TlVO3 [Pbcm] by PBEsol => volume per atom 16.3 Å3/atom
MnAsPO6 [P312] by PBEsol => volume per atom 9.9 Å3/atom